First-principles data

- C9H14Br4 [P-1]: r²SCAN+rVV10 formation energy from the elements -0.11 eV per atom